Crystal, Method, Work of interfacial separation [J/m2], Shortest distance across the interface [Å], Interfacial dipole [eV]
Fm-3m HfO2(111) on P4/nmm BaHCl(001), r2SCAN+rVV10, 0.54, 2.66, 0.11